First-principles data

compound & space group & observed & method & result \\
\hline
MnMoN2 & R3m, No. 160 & - & HSE06 & computed energy band gap 1.35 eV \\
Mg7TaO5N3 & P4mm & - & HSE06 & computed direct gap E_g^dir 2.07 eV; computed E_g (with SOC) 1.96 eV \\
RbCuO & Cmcm, No. 63 & - & r2SCAN+rVV10 & static relative permittivity 7.9 \\
inverse spinel magnesium indium oxide & Imma, No. 74 & - & r2SCAN & ρ_calc 6.02 g/cc; energy above the convex hull of competing phases 33 meV atom⁻¹; atomisation energy per atom 4.69 eV/atom \\
K2AuBi & Cmcm, No. 63 & - & r2SCAN+rVV10 & effective mass of electrons 0.36 mₑ \\
Mg2CdSb2 & P3m1 & - & r2SCAN & net spin moment 0.00 μB/atom \\
NiAl2 & Fm-3m & - & r2SCAN & ρ(300 K) for 8 nm × 8 nm wire from r2SCAN 13.9 μΩ·cm \\
sulfate of potash & Fddd, No. 70 & K2SO4 (Pnma): formation enthalpy = -1434 kJ/mol (298 K) & r2SCAN & E_f -2.01 eV/atom \\